DFT results

When CdSnAsBi [I212121] is calculated with PBEsol+D3(BJ), the computed band gap is 0.0 eV.
When ordered Mo0.5W1.5N [Pmm2] is calculated with LAK, the computed band gap is 0.0 eV.
When MnTiF6 (manganese(II) hexafluorotitanate) [Fm-3m] (-1% [111] uniaxial strain) is calculated with DD-RSH-CAM, the computed band gap is 8.4 eV.
When TaRuP [F-43m] (at the lattice parameters of TaRuAs) is calculated with DFT (r2SCAN), the computed band gap is 0.9 eV.